DFT results

BaCaTa2O6 (P4/mmm) / r²SCAN / formation energy: -3.11 eV/atom
La2Pt5Si2 (P4/mmm) / GGA-PBEsol / lattice constant a: 4.285 Å / lattice constant c: 8.890 Å / density: 13.32 g/cm³ / mean distance to the nearest neighbour: 2.630 Å